PBEsol on HSE06 geometries gives lanthanum substituting for hafnium paired with the lithium interstitial (La$_\text{Hf}$–Li$_\text{i}$) in monoclinic hafnium oxide (P2$_{1}$/c) (charge +1, spin 1/2, about C1 symmetry, nucleus: Hf with 7 O at 1.99 to 2.26 Å, 2.23 Å from the atom with the most spin) (remark: the isotropic part lacks core polarization) an isotropic ¹⁷⁷Hf hyperfine coupling a of -13.6 MHz and an axial ¹⁷⁷Hf hyperfine coupling b (A∥ = a + 2b) of -0.66 MHz.